Computed values

DFT (r2SCAN) run on Pd2Ta [Immm, orthorhombic], point defect Pb_Pd, substitution level 1/18 finished: cell parameter a = 2.854 Å, b-axis lattice constant = 3.930 Å, c lattice constant = 8.473 Å, ⟨d_NN⟩ (dopant site, 12-fold coordination) = 2.883 Å, atomic volume change ΔΩ/Ω_0 = 1.968 %
DFT (PBEsol) run on IrNaS2(11-20) surface [P-3m1, trigonal], 9.1 Å thick film finished: calculated bandgap energy = 0.24 eV
hybrid DFT (HSE06) run on In6Se3S2 [C2/m], neutral Se vacancy (6-fold site), 33-atom cell, from the pure elements (remark: doubtful: it includes the strain energy of another functional's geometry) finished: defect formation energy = 2.47 eV
DFT (LDA) run on Fe3Si4(010) surface [C2/m, monoclinic], 9.0 Å thick film finished: net spin moment = 0.44 Bohr magnetons per atom